Calculated properties

compound  system  method  remark  log10 of net reaction events per site per second at 150 °C, disregarding competing reactions  log10 of net reaction events per site per second at 250 °C, disregarding competing reactions  log10 of net reaction events per site per second at 350 °C, disregarding competing reactions  log10 of net reaction events per site per second at 450 °C, disregarding competing reactions
non-crystalline SiO2 with 4.1 surface OH groups per square nanometer  reaction O-H* + Ge2H6 → O-GeH2(GeH3)* + H2, cell footprint 1.45 nm², gas pressure set to 10 Pa  transition-state theory on optB88-vdW//r²SCAN+rVV10  r2SCAN+rVV10 missed its lab check on sticking probabilities; one patch of a glass that a learned potential made; the slab has a lower form  -11.5  -9.3  -7.8  -6.7